{"compound": "non-crystalline InGaZnO4 formed by cooling at 3 kelvin per picosecond", "system": "O atom (bonded to 1 In, 1 Ga and 1 Zn; 2.85 Å from the defect) at an O vacancy (charge 0; the missing O was bonded to 1 In, 1 Ga and 1 Zn; nearest metals Ga at 1.6 Å, Zn at 1.6 Å, In at 1.9 Å, Ga at 3.5 Å and Ga at 3.6 Å)", "method": "r²SCAN", "remark": "not checked against measurements; a learned potential made the glass; with the core hole its sign may differ", "initial-state contribution to the O 1s binding energy shift from the average over O atoms in the defect-free film [eV]": -0.01, "O 1s BE shift (initial state only, same atom, defective minus pristine) [eV]": 0.09}
{"compound": "gas-phase oxidative addition MoHCp(CO)2 + N2H4 → MoH(NH2)2Cp(CO)2", "method": "PW6B95-D3(BJ)//ωB97X-D3(BJ)", "remark": "the same calculation in ωB97M-V missed its lab check on transition metals' reaction enthalpies", "ΔrH(298 K) [kJ/mol]": -140.2}
{"compound": "clean (100)-oriented MgO surface", "system": "surface O atom (bonded to 4 Mg, and to Si of the adsorbate; 0.6 Å above the adsorbate-free surface's top heavy atom) beside intact adsorbed SiHCl3, coverage 0.71 per nm²", "method": "HSE06 ΔSCF on r2SCAN+rVV10 geometries", "remark": "its lab check passed, but had no case like this; a bond of the surface opens", "O 1s binding energy (referenced to the vacuum level of the adsorbate-free surface, calibrated to one measured line) [eV]": 535.82, "O 1s relative binding energy (substrate line set to zero) [eV]": 2.13}
{"compound": "rutile titanium dioxide", "space_group": "#136", "system": "Mn-on-Ti substitution (MnTi), charge 0, spin 3/2, about D2h symmetry, nucleus: Ti with 6 O at 1.92 to 2.00 Å, 3.56 Å from the atom with the most spin, mean of 4 alike", "method": "HSE06", "remark": "not checked against measurements", "⁴⁷Ti quadrupolar coupling constant [MHz]": -21.1, "asymmetry of the EFG tensor": 0.76}
{"compound": "Mo3Al", "space_group": "Pm-3n", "system": "P migration by the interstitial mechanism, under 1 bar of P2, as if the solution stayed dilute and no compound formed", "method": "PBEsol + harmonic transition-state theory on rescaled r2SCAN geometries and vibrations", "remark": "not checked against measurements", "common logarithm of the permeability coefficient in atoms per metre per second at 100 °C": -26.8, "common logarithm of the permeability coefficient in atoms per metre per second at 400 °C": -7.0, "common logarithm of the permeability coefficient in atoms per metre per second at 800 °C": 2.2}
{"compound": "niobium", "system": "Nb-vacancy-assisted migration of Nb-site Au, path: the lowest for long-range travel", "method": "PBEsol", "remark": "an unconfirmed saddle; this method missed its lab check", "lowest eigenvalue of the saddle-point elastic dipole tensor relative to the orientation-averaged ground state (positive for lattice expansion) [eV]": -3.3, "middle eigenvalue of ΔP = P_saddle − ⟨P_ground state⟩, with ⟨ ⟩ the average over orientations (positive for lattice expansion) [eV]": 3.0, "max. principal value of the migration dipole tensor, transition state minus orientational average of the ground state (> 0 for expansion) [eV]": 3.0}
{"compound": "Al(C2H5)2I adsorbed on Al/Cu-terminated η2-CuAl (001) (b < c < a axis convention)", "method": "rev-vdW-DF2", "nearest-neighbour Al_ads–Cu_surf distance [Å]": 2.38, "shortest Al-Al bond length at the adsorbate/surface interface [Å]": 2.70, "nearest-neighbour C_ads–Al_surf distance [Å]": 2.24, "nearest-neighbour I_ads–Al_surf distance [Å]": 2.78, "longest Al–C bond in the adsorbed species [Å]": 2.16, "longest C-C bond length in the adsorbate [Å]": 1.54}
{"compound": "bare monoclinic-phase ZrO2 (-111) substrate", "system": "surface Zr atom (bonded to 6 O, and to N of the adsorbate; 1.1 Å below the adsorbate-free surface's top heavy atom) beside intact adsorbed NH3, coverage 0.75 per nm²", "method": "HSE06 ΔSCF on r2SCAN+rVV10 geometries", "remark": "its lab check passed, but had no case like this; less sure for a transition metal in a compound", "Zr 3d5/2 relative binding energy (substrate line set to zero) [eV]": 0.20}
{"compound": "diffusion of the pair of substitutional Al and a vacancy on Si sites along the (112)[1-10] symmetric tilt grain boundary in C11b MoSi2", "method": "RPBE", "remark": "not checked against measurements", "energy barrier to migration along [1-10] [eV]": 1.75, "energy barrier to migration along [11-1] [eV]": 2.53, "lowest-direction migration energy relative to bulk [eV]": 1.19, "migration barrier in the easiest direction minus the bulk's, plus the segregation energy [eV]": -0.62}
{"compound": "CH3CH(CH3)OH* → CH3CH(CH2)OH* + H* on Ru(0001) precovered with 2.9 CH2CHCH2/nm²", "system": "1.02 nm² cell", "method": "harmonic transition-state theory on RPBE//rev-vdW-DF2", "remark": "any barrier to entering the layer is left out; may be too fast, as any rise to the separated fragments isn't counted", "log10(reaction probability per collision from the gas) at 300 °C, site blocking by the layer ignored": -19.0}
{"compound": "Li interstitial in a-W36Si14N50", "system": "relaxed from the largest voids, mean over sites", "method": "PBEsol on r2SCAN geometries", "remark": "the same calculation in r2SCAN missed its lab check; a learned potential made the glass; an estimate, as the glass settled further at some sites; single hops understate the barrier to diffusion", "solution energy at the saddle point of the lowest-barrier hop, relative to bulk Li [eV]": -0.46}
{"compound": "amorphous In-Zn oxide (In:Zn = 1:2)", "system": "Zn atom (bonded to 4 O at 1.90 to 2.06 Å) (the higher in coupling of 2 such), defect-free, quenched sample 5", "method": "HSE06 on r2SCAN geometries", "remark": "such values missed their lab check; a learned potential made the glass", "⁶⁷Zn quadrupolar coupling constant C_Q [MHz]": 23.6}
{"compound": "single arsenic vacancy near the interface of fully strained In0.5Ga0.5As on (001)-oriented InP", "system": "6.6 Å into the In0.5Ga0.5As from interface 1, at a site bonded to 2 Ga + 2 In", "method": "HSE06", "remark": "one site in one model", "net spin polarization N↑ − N↓ in charge state +2 [Bohr magnetons]": 1, "minimum In–In distance across the vacancy (q = +2) [Å]": 3.93, "maximum Hirshfeld spin moment on a single atom (In), charge state +2 [Bohr magnetons]": 0.25}
{"compound": "molybdenum", "space_group": "#229", "system": "randomly distributed Ru_Mo substitutional defects, 6.0 per 100 lattice sites", "method": "PBEsol", "density ρ [g/cm^3]": 10.6, "ΔV/V0 vs. the defect-free crystal with equal site count (uncertainty ≥ 0.5 percentage points) [%]": -0.7}
{"compound": "amorphous In-Ga oxide (In:Ga = 2:1)", "system": "In atom (bonded to 6 O; 2.83 Å from the defect) at an O vacancy holding two H (charge +2; as one H on metal and a hydroxyl; the missing O was bonded to 1 In and 2 Ga; nearest metals Ga at 1.8 Å, Ga at 2.0 Å, In at 2.6 Å, In at 3.3 Å and In at 3.3 Å)", "method": "HSE06 on r2SCAN geometries", "remark": "such values missed their lab check, which had only other elements; a learned potential made the glass; includes a lasting rearrangement of the glass", "C_Q(¹¹⁵In) [MHz]": -198}
{"compound": "OH-terminated amorphous SiO2 (4.1 OH nm⁻²)", "system": "band of the bend of CH bonded to two C and Ru (mixed with the C-C stretch of CH bonded to two C and Ru; the highest in wavenumber of 3 such; 2 modes per cell) at the reacting site before the step O-H* + O-Ru(EtCp)* → (O)2Ru* + EtCpH (earlier: Ru(EtCp)(dmpd) binds at O-H and loses dmpd as Hdmpd; dmpd = 2,4-dimethylpentadienyl), 1.5 nm² cell", "method": "r2SCAN+rVV10", "remark": "such values missed their lab check in r2SCAN+rVV10; one small patch, and a learned potential made the glass", "lowest harmonic normal-mode frequency within the band [1/cm]": 1220, "position of the band's highest-lying mode in the harmonic approximation [1/cm]": 1242}